{"formula": "Cd₂Hg₂SiGeSe₈", "sg": "C2, #5", "xc": "WC", "electron effective mass [m₀]": 0.08}